amorphous InGaZnO4, Ga atom (bonded to 5 O; 3.83 Å from the defect) at an O vacancy (charge +2; the missing O was bonded to 1 In and 3 Zn; nearest metals Zn at 2.0 Å, Zn at 2.1 Å, In at 2.3 Å, Zn at 2.6 Å and In at 3.2 Å)
functional: r2SCAN
remark: not checked against measurements; a learned potential made the glass; without the cell's charged background, about 0.2 eV higher per unit of positive charge; with the core hole its sign may differ
initial-state Ga 1s binding-energy shift (relative to its element's mean in the defect-free film): 0.38 eV
initial-state Ga 1s binding-energy shift (relative to the same atom without the defect): 0.60 eV